Simulation summary

| crystal | case | theory | remark | energy relative to bulk rutile (P42/mnm) and isolated O2 at 0 K [meV per cation] | total energy of the uncleaved crystal relative to that of bulk rutile (space group P42/mnm) [meV per cation] |
|---|---|---|---|---|---|
| a free-standing (112) film of 6 cation layers cut from anatase (I41/amd) TiO2 | with 1 × (O added as a peroxide) on each face per 29 Å² cell | PBEsol on r2SCAN+rVV10 geometries | not checked against measurements; these methods wrongly put other TiO2 phases below rutile | 236.5 | -63.4 |